| Compound | Space group | Case | Functional | Total spin population on the C atoms [electrons] | Total spin population on the F atoms [electrons] | Total spin population on the Si atoms [electrons] |
|---|---|---|---|---|---|---|
| 4H-SiC | P63mc | antisite C on the Si sublattice neighboring F incorporated on the C sublattice (CSi–FC), 4H crystal, complex on hexagonal (h) silicon and cubic (k) carbon sites, Q = +2, electron spin 1/2, roughly Cs geometry | PBEsol on HSE06 geometries | 0.61 | 0.03 | 0.35 |